At the r2SCAN+rVV10 level, a substitutional N impurity at the O site (site 3 of 3) in BaRu2O8 in P-1 (1-in-24 replacement) shows a ΔE_sub of 2.42 eV.

According to PET-OMat-S (machine-learned potential), a substitutional Mg impurity at the In site (site 1 of 6) in In6N3PAs2 in P3m1 (1-in-18 replacement) has a ΔE_sub of -0.49 eV.

At the r2SCAN level, a substitutional Mo impurity at the Ti site (next to 8 Al and 4 Ti) in Ti3InAl2 in P4/mmm (1-in-12 replacement) shows a ΔE_sub of 0.43 eV.

According to HSE06, P substituting for N (next to 3 Al and 1 Sc) in ScGaAlN3 in P63mc (1 in 18) (remark: doubtful: it includes the strain energy of another functional's geometry) has a ΔE_sub of 1.47 eV.

At the SevenNet-l3i5+D3(BJ) (machine-learned potential) level, a substitutional Sn impurity at the As site in Ga7AlP6As2 in Cmm2 (1-in-4 replacement) shows a ΔE_sub of 1.01 eV.

At the r2SCAN level, a substitutional Zn impurity at the Al site in LiHfPtAl in F-43m (1-in-8 replacement) shows a ΔE_sub of 1.30 eV.

According to PET-OMAD-S (machine-learned potential), a substitutional As impurity at the Te site in HfSnS2Te2 in Imma (1-in-8 replacement) has a ΔE_sub of 0.98 eV.

According to PET-MAD-S 1.6 (machine-learned potential), a substitutional Si impurity at the Ge site (5-fold site) in LaRuGe3 in I4mm (1-in-15 replacement) has a ΔE_sub of -0.05 eV.